Simulation summary

r²SCAN predicts that BaMgAu2In in I-4m2 has a Ba 5p orbital occupancy per atom of 6.0, a Ba 5p-band center vs. EF (occupied states) of -13.83 eV, an Au 5d orbital occupancy per atom of 9.7, an Au 5d-band center vs. EF (occupied states) of -4.80 eV, an In 5s orbital occupancy per atom of 1.6 and an In 5s-band center vs. EF (occupied states) of -5.48 eV.
r²SCAN gives tetragonal Ge3 Mg1 Ni4 Sr2 in P4̄m2 a V/N of 17.7 Å³ per atom.